Computed values

MgCdAuI5 (C2/m) / r²SCANh / enthalpy of formation: -0.8 eV/atom
HfTe (R-3m, No. 166) / r²SCAN+rVV10 / enthalpy of formation: -0.4 eV/atom